| compound | space group | case | functional | remark | result |
|---|---|---|---|---|---|
| orthorhombic CoCs2AsI | Ima2 | - | r²SCAN+rVV10 | - | average DOS within approximately ±0.2 eV of the Fermi level 0.556 states/eV per atom |
| tetragonal ZnLiH2 | P4/mmm | fixed AgZnH2 cell | DFT-PBEsol | - | average DOS within approximately ±0.2 eV of the Fermi level 0.198 states/eV per atom; average Fermi velocity 8.909 10⁵ m/s |
| orthorhombic Bi2AlIn | Pmmm | - | PBEsol+D3 | - | average DOS within approximately ±0.2 eV of the Fermi level 0.444 states/eV per atom; average Fermi velocity 9.721 10⁵ m/s |
| monoclinic Cd4CaBaSb4 | P2/m | - | DFT-PBEsol | - | average DOS within approximately ±0.2 eV of the Fermi level 0.033 states/eV per atom |
| orthorhombic Sn8AuPt | C222 | - | PBE+SOC | doubtful | average DOS within approximately ±0.2 eV of the Fermi level 0.438 states/eV per atom |
| hexagonal MoCrCN | P-6m2 | external pressure of 2 GPa | DFT (LDA) | - | average DOS within approximately ±0.2 eV of the Fermi level 0.373 states/eV per atom |
| monoclinic SnSi3C2Ge2 | Cm | under uniaxial strain of +1% in the [001] direction | DFT-PBEsol | - | average DOS within approximately ±0.2 eV of the Fermi level 0.115 states/eV per atom; E_strained − E_unstrained 0.851 meV per atom; σ_uniaxial (tensile > 0) 1.688 GPa |
| Zr2V2GeSi | P4mm | - | optB88-vdW | - | average DOS within approximately ±0.2 eV of the Fermi level 0.491 states/eV per atom |